[RPBE//rev-vdW-DF2] reaction Ru(hfac)2(CO)2* → Ru(CF3C(O)CC(CF3)O)(hfac)(CO)2* + H* on Ru(0001) precovered with 3.8 NH per nm², 1.59 nm² cell, hfac: hexafluoroacetylacetonate (remark: the reactant is unbound in this method, so this means little): activation energy from the adsorbed reactant = 1.98 eV
[rev-vdW-DF2] CNH2* → NH2* + C* on Al-terminated NiAl(100) (remark: this method missed its lab check): activation energy from the adsorbed reactant = 0.47 eV